Calculated properties

| Formula | Space group | Case | Theory | Electron work function [eV] |
|---|---|---|---|---|
| tetragonal RhBi4(110) surface | P4/nbm, #125 | 13.3 Å film | DFT (LDA) | 3.99 |